DFT results

According to DFT (LDA), ZrTiSe2Te2 (space group Pm, #6) (remark: doubtful: it includes the strain energy of another functional's geometry) has a formation energy per atom of -1.05 eV atom⁻¹.
According to DFT-PBEsol, the (001) face of B1 LaSb (9.8 Å film) has a workfunction of 3.72 eV.
At the PBE+D3(BJ) level, a two-dimensional structure of β-MoTe2 (2 layers) shows a cleavage energy Ecl of 0.61 J m-2.
At the AM05 level, the Li_Te× defect in KLiTe (space group P4/nmm, #129) (under +1.5% of biaxial strain in the (001) plane, 24-atom cell) shows a M_tot per cell of 1 μB and a maximum spin magnetic moment on a single atom of 0.054 μB.
At the WC level, the V_O× defect (site 4 of 6) in Hf3ZrO8 (space group Amm2, #38) (24-atom cell, from the pure elements) (remark: doubtful: it includes the strain energy of another functional's geometry) shows an energy of formation of 6.43 eV.
According to RPBE, HfWO5 (space group Pm, #6) (remark: doubtful: the average over energy may be far from the value at the Fermi level itself, and can even change the other way) has an electronic density of states near the Fermi level (within about 0.4 eV) of 0.043 states/eV per atom.
According to DFT-PBEsol, the (001) face of TaSi2 (space group I4/mmm, #139) (12.3 Å film) has a surface energy σ of 2.16 J m-2.
At the TPSS level, a neutral C vacancy (next to 4 C) in SiC3 (space group R3m) (under -0.75% of biaxial strain in the (0001) plane ({111} on the underlying cubic axes), 28-atom cell) shows a M_tot per cell of 2 μB and a maximum spin magnetic moment on a single atom of 0.309 μB.
According to DFT-PBEsol, the V_Zn× defect in CdHgZnS3 (space group P3m1, #156) (24-atom cell, from the pure elements) (remark: doubtful: it includes the strain energy of another functional's geometry) has an energy of formation of 3.71 eV.
At the rev-vdW-DF2 level, a neutral W-on-S antisite (site 2 of 3) in TaWS3Te (space group P3m1) (24-atom cell, from the pure elements) shows an energy of formation of 4.41 eV.
According to PET-OMat-S (machine-learned potential), the In_Sc× defect in ScInYGaN4 (space group P2/m, #10) (32-atom cell, from the pure elements) has an energy of formation of 4.19 eV.
According to DFT-PBEsol, the V_Bi× defect (site 1 of 2) in CaCdBi4O12 (space group Pm, #6) (36-atom cell, from the pure elements) has an energy of formation of 9.98 eV.
At the MACE-MPA-0+D3(BJ) (machine-learned potential) level, MgCdZnO3 (space group P3m1, #156) shows a VRH shear modulus G of 29.33 GPa, a Young's modulus E in the Hill approximation of 80.86 GPa, a C11 of 158.5 GPa, a C12 of 80.51 GPa, a C13 of 80.09 GPa and a C33 of 206.6 GPa.
According to PBE+SOC, bct Sn (space group I4/mmm, #139) has an electronic density of states near the Fermi level (within about 0.2 eV) of 0.525 states/eV per atom and an average band velocity magnitude at EF of 15.00 10⁵ m/s.
According to DFT-r2SCAN, a two-dimensional structure of CrCo3S4Br4 has a CBM depth below vacuum of 5.95 eV.
According to DFT-PBEsol, a (110)-oriented film of TaNbTc2 (about 9 Å thick, with Ti for the outermost Ta) has an electronic density of states near the Fermi level (within about 0.2 eV) of 0.870 states/eV per atom.
At the PBEsol+D3(BJ) level, the (010) surface of AgCu4Al5 (space group Cm) (6.1 Å film) shows an electronic density of states near the Fermi level (within about 0.2 eV) of 0.301 states/eV per atom.
According to PBE+D3(BJ), a (101)-oriented film of AgIn2 (about 9 Å thick, with Au for the outermost In) has a workfunction of 3.90 eV.
According to DFT-PBE, the (110) surface of Ba2ZnMoO6 (space group Fm-3m) (5.8 Å film) has a surface energy σ of 0.65 J m-2.
At the DFT-PBEsol level, Al2InGa3As4N2 (space group Cm, #8) shows a hole eff. mass (directional harmonic avg.) of 0.503 m_0, a VRH shear modulus G of 48.03 GPa, a Young's modulus E in the Hill approximation of 122.8 GPa, a max. Γ phonon freq. (computed cell) of 684.3 cm-1, an E_mix (ref. Al2InGa3As6 and Al2InGa3N6, both P31m) of 112.7 meV atom⁻¹ and a VRH Poisson's ratio of 0.278.
According to DFT-PBEsol, the (111) face of Rh (space group Fm-3m, #225) (6.6 Å film) has an electronic density of states near the Fermi level (within about 0.2 eV) of 1.680 states/eV per atom.
At the PBE+D3 level, a two-dimensional structure of SnHgSe2 (space group Cm, #8) (2 layers) shows a CBM depth below vacuum of 4.52 eV.
At the DFT-PBE level, the (001) face of TiNbN2 (space group I41/amd, #141) (8.6 Å film) shows an electronic density of states near the Fermi level (within about 0.2 eV) of 0.486 states/eV per atom.
According to DFT-r2SCAN, TaWN2 (space group Pmm2, #25) has a lattice parameter a of 2.882 Å, a b of 2.909 Å and a c-axis length of 5.021 Å.